Calculated properties

HSE06+D3 run on O1-NiO2, +3.38% shear deformation between [11-20] and [1-100] finished: calculated energy gap = 2.54 eV
HSE06+D3 run on C2H6Cd in #14, +4.5% shear deformation between [010] and [100] finished: calculated energy gap = 4.83 eV
LAK run on CrB-type NbB in Cmcm finished: density of states N(E) averaged over approximately EF ± 0.2 eV = 0.227 states/eV per atom, Fermi-surface average of vF = 6.148 10⁵ m/s
r2SCAN run on Li2MgCdAs2 in #115 finished: ΘD (elastic) = 363.0 K
PBEsol+SOC run on MnPd2Ag in #123, external pressure of 16 GPa finished: density of states N(E) averaged over approximately EF ± 0.2 eV = 0.311 states/eV per atom, largest local magnetic moment (spin contribution) = 3.792 Bohr magnetons, largest orbital moment magnitude on any atom = 0.010 Bohr magnetons
OFR2 run on TiMo2Si2C5 in #156 finished: calculated energy gap = 0.00 eV
PET-OMat-S (machine-learned potential) run on Cu2PdAuSn2 in P4/nmm finished: cell volume per atom = 17.9 Å^3/atom
r²SCAN-L run on Y3Al in Pm-3m finished: density of states N(E) averaged over approximately EF ± 0.4 eV = 1.089 states/eV per atom